Task: estimate the r2SCAN+D3(BJ) result for WRe$_{2}$S$_{5}$Te (P3m1, #156) (remark: without LO-TO splitting).
Answer: highest Γ-point phonon frequency 432 1/cm

Q: What does HSE06+D3 give for PbCl4 (I-42m) (at 6 GPa) (remark: without LO-TO splitting)?
A: The highest Γ-point phonon frequency is 371 1/cm.

Q: What does PBEsol give for Fe$_{5}$Ga (Cmmm, #65) (-1.6% equibiaxial strain in (001)) (remark: without LO-TO splitting)?
A: The highest Γ-point phonon frequency is 319 1/cm.

Task: estimate the PBEsol result for MgYSn2 (P4/mmm) (+0.75% shear strain between [001] and [110]) (remark: without LO-TO splitting).
Answer: highest Γ-point phonon frequency 211 1/cm

Task: estimate the PBEsol result for GaAlNP (P$\bar{4}$m2, #115) (remark: without LO-TO splitting).
Answer: highest Γ-point phonon frequency 577 1/cm

Q: What does PET-OMat-S (machine-learned potential) give for Mg$_{2}$BC$_{2}$ (I4/mmm, #139) (remark: without LO-TO splitting)?
A: The highest Γ-point phonon frequency is 1425 1/cm.

Q: What does r2SCAN give for Cd$_{2}$Be$_{2}$S$_{3}$Se (R3m, #160) (ε = -1.5% along [1$\bar{1}$00], all other strain components zero) (remark: without LO-TO splitting)?
A: The highest Γ-point phonon frequency is 620 1/cm.

Q: What does r2SCAN give for Rb$_{2}$CdF$_{4}$ (I4/mmm, #139) (remark: without LO-TO splitting)?
A: The highest Γ-point phonon frequency is 429 1/cm.

Measurements on TiO2 (rutile, P42/mnm) at ambient pressure find a highest zone-centre phonon of 24.78 THz (B2g mode, Raman scattering).
Q: What does HISS give for ramsdellite TiO$_{2}$ (at 20 GPa) (remark: without LO-TO splitting)?
A: The highest Γ-point phonon frequency is 905 1/cm.

Task: estimate the PBEsol result for CdBe$_{4}$S$_{2}$Se$_{3}$ (Imm2, #44) (uniaxial strain ∥ [010]: +3%) (remark: without LO-TO splitting).
Answer: highest Γ-point phonon frequency 583 1/cm

Q: What does PET-MAD-S 1.6 (machine-learned potential) give for AgIn2 (R-3m) (remark: doubtful: it relaxed to a cell whose proportions differ from the given one's by over 8%; without LO-TO splitting)?
A: The highest Γ-point phonon frequency is 132 1/cm.

Task: estimate the rev-vdW-DF2 result for BeS (P4/nmm, #129) (remark: without LO-TO splitting).
Answer: highest Γ-point phonon frequency 678 1/cm

Q: What does MACE-MPA-0 (machine-learned potential) give for K2NiF4-type Ca$_{2}$SiO$_{4}$ (I4/mmm, #139) (under +3% shear between [001] and [100]) (remark: without LO-TO splitting)?
A: The highest Γ-point phonon frequency is 689 1/cm.

Q: What does PBEsol give for CaPb$_{2}$SnTe$_{4}$ (P2/m, #10) (uniaxial strain ∥ [001]: -1.2%) (remark: without LO-TO splitting)?
A: The highest Γ-point phonon frequency is 170 1/cm.

Task: estimate the PET-MAD-S 1.6 (machine-learned potential) result for V4Nb (R-3m) (remark: without LO-TO splitting).
Answer: highest Γ-point phonon frequency 226 1/cm

Q: What does SevenNet-0 (machine-learned potential) give for Ba$_{2}$CdH$_{6}$ (P$\bar{3}$m1, #164) (remark: without LO-TO splitting)?
A: The highest Γ-point phonon frequency is 1104 1/cm.